AlB5N4Sb2 in #8 was studied in PBEsol (remark: doubtful), where its density of states within about 0.4 eV of the Fermi energy equals 0.081 states/eV per atom. Within PBE, Ti5SnN6 in #12 is found to have a density of states within about 0.4 eV of the Fermi energy of 0.462 states/eV per atom, a Voigt–Reuss–Hill shear modulus of 149.2 GPa and a polycrystalline Young's modulus (Hill) of 368.5 GPa. Within PBE, W2Mo2Ge3Si5 in Amm2 is found to have a density of states within about 0.4 eV of the Fermi energy of 0.165 states/eV per atom. Al2B2N3Sb in #156 was studied in TPSS, where its density of states within about 0.4 eV of the Fermi energy equals 0.104 states/eV per atom.